At the r²SCAN on r²SCAN+rVV10 geometries level, a surface W atom (bonded to O and 10 W, and to O and Mo of the adsorbate; 1.2 Å below the adsorbate-free surface's top heavy atom) beside reacted MoO2Cl2 (split into ClMoO2 (on W) and Cl (on W)) on O-covered W(110) (0.50 ML, threefold sites, 2×1) (coverage 0.88 per nm²) (remark: other products may be lower) shows a Bader charge of W (ground state) of 0.58 e and a Bader charge of W (with the core hole, counting its charge) of 0.00 e.

According to r2SCAN, a W atom (bonded to 9 W at 2.68 to 3.21 Å and 1 Al at 2.78 Å; in the electrode's outer plane) in a stack of amorphous Al<sub>2</sub>O<sub>3</sub> film between (110)-oriented tungsten electrodes (remark: one small model of the interface; the stack has a lower, rebuilt form) has a Bader charge of W (ground state) of -0.18 e.

According to r²SCAN on r²SCAN+rVV10 geometries, a W atom (in F4W; bonded to 4 F, and to 2 N of the surface) of reacted WF6 (split into F4W (on N) and 2 × F (on Si)) on beta-Si<sub>3</sub>N<sub>4</sub> (10-10) (clean surface) (coverage 0.76 per nm²) (remark: other products may be lower) has a Bader charge of W (ground state) of 3.10 e.

At the r2SCAN level, an extra W atom in hydrogenated amorphous carbon (a-C:H) with 36% H (charge +2, mean over cells' lowest sites) (remark: the glass is a bond-switching model; an electronic state is unsure) shows a Bader charge of W of 1.54 e and a net spin moment of 1 μB.

At the r2SCAN level, W-site Ti in 2H-tungsten disulphide (2H polytype, at the measured lattice, charge 0, atom: W with 6 S at 2.39 to 2.40 Å, 3.2 Å from the defect) shows a Bader charge of W (ground state) of 1.36 e and a change in the Bader charge of W (from the perfect crystal) of 0.00 e.